First-principles data

- unsupported (101) nanosheet comprising 7 cationic layers of orthorhombic Pbcn-HfO2, 4.9 x 5.7 x 5.2 Å reference cell for hkl, uncovered surfaces: r2SCAN+rVV10 (remark: not checked against measurements) magnitude of the in-plane cation off-centering relative to the anions at the slab center 0.087 angstrom, abs. OOP polar displacement, cations vs. anions, film center 0.005 angstrom